With r²SCAN, we obtain for SrInAl [Pnma] a formation energy of -0.44 eV/atom.
With r²SCAN, we obtain for HfPdH [Cmcm] a formation energy of -0.53 eV/atom.